At the DFT-r2SCAN level, Sc2SbAsSe6 [Pm] shows a hole mass (harmonic mean over directions) of 0.454 m_e, a shear modulus (Hill average) of 14.37 GPa, a Young's modulus (Hill average) of 36.69 GPa, a highest zone-centre vibration of the computed cell of 281.4 cm⁻¹, an energy of mixing from ScAsSe3 and ScSbSe3 in the P21/m structure of 6.174 meV/atom and a Poisson's ratio (Hill average) of 0.277.
According to DFT-PBEsol, GaAuZr [F-43m] (remark: doubtful) has a hole mass (harmonic mean over directions) of 0.273 m_e.
At the SCAN+rVV10 level, Tl4CuAg3S4 [I-42m] shows a hole mass (harmonic mean over directions) of 0.716 m_e.
At the DFT-r2SCAN level, MgSnF6 [Fm-3m] (remark: doubtful) shows a hole mass (harmonic mean over directions) of 2.802 m_e.
At the DFT (LDA) level, Bi2TlO4F [C2/m] shows a hole mass (harmonic mean over directions) of 1.018 m_e.
At the DFT-PBEsol level, Zn2CaSrTe2O10 [C2] shows a hole mass (harmonic mean over directions) of 1.969 m_e and a highest zone-centre vibration of the computed cell of 758.2 cm⁻¹.
According to DFT-r2SCAN, CdBeSe2 [Pmn21] (remark: doubtful) has a hole mass (harmonic mean over directions) of 0.757 m_e.
According to r²SCAN-L, HgBa2O2Cl2 [C2/m] (remark: doubtful) has a hole mass (harmonic mean over directions) of 2.944 m_e.